First-principles data

Q: What does MS-PBEl give for Ca2SSb2Sr2 (I4/mmm, No. 139) (+2.25% shear strain between [001] and [110])?
A: The electron band mass is 0.29 m₀.

Q: What does vdW-DF2 give for CdMnO5Sr2 (Immm, No. 71) (remark: not the ground state)?
A: The magnetic moment per atom is 0.33 μB per atom.

Q: What does GGA-PBEsol give for Ca2Se4Sn (Cmmm, No. 65) (remark: doubtful)?
A: The electron band mass is 0.15 m₀.

Q: What does PET-OMAD-S (machine-learned potential) give for NaLuTe2 (P3m1) (P3m1 order with 38% unlike pairs)?
A: The formation energy is -0.98 eV atom⁻¹.

Task: estimate the LDA result for SrCrFeP2 (I-4m2) (remark: doubtful: it relaxed to a cell whose proportions differ from the given one's by over 8%).
Answer: D(E) averaged from about 0.2 eV below to about 0.2 eV above E_F 0.835 states/eV per atom, near-E_F spin polarization -35.08 % and maximum spin magnetic moment on a single atom 1.114 μ_B

Q: What does LDA (VWN) give for BrOSb (P4/nmm, No. 129) (+4.5% biaxial strain in the (001) plane)?
A: The theoretical direct gap E_g,dir is 1.460 eV.

Q: What does PET-OMat-S (machine-learned potential) give for FePd4Si2 (R-3m, No. 166) (remark: without LO-TO splitting)?
A: The highest Γ-point phonon frequency is 281 cm-1.

Q: What does GGA-PBEsol give for Sb2U (P4/nmm, No. 129) (remark: not the ground state)?
A: The ρ_calc is 10.39 g/cm³, the average nearest-neighbor distance ⟨d_NN⟩ is 3.049 angstrom, the a is 4.250 angstrom, the cell length c is 8.523 angstrom and the min. NN distance for U is 3.071 angstrom.
Experiment gives it a density of 10.04 g/cm³ (tetragonal) and a = 4.27, c = 8.75 Å (Fe2As type, x-ray diffraction).

Q: What does GGA-PBEsol give for O2Pb2Se2Zr (I4/mmm, No. 139)?
A: The electron band mass is 0.26 m₀.

Q: What does r²SCAN give for AgCuGa4NiPt (Pmm2, No. 25)?
A: The ρ_calc is 9.971 g/cm³, the average nearest-neighbor distance ⟨d_NN⟩ is 2.554 angstrom, the a is 3.804 angstrom, the lattice constant b is 3.887 angstrom, the cell length c is 7.930 angstrom and the mean bond length between the Ga site and its 12 nearest neighbours is 2.789 angstrom.

Q: What does r²SCAN give for Pb4SSe3 (Cmmm)?
A: The volume per atom is 28.8 Å3/atom.

Task: estimate the HSE result for FeGaMo (Imm2, No. 44) (spins up-up-down) (remark: doubtful: it relaxed to a cell whose proportions differ from the given one's by over 8%).
Answer: theoretical band gap E_g 0.00 eV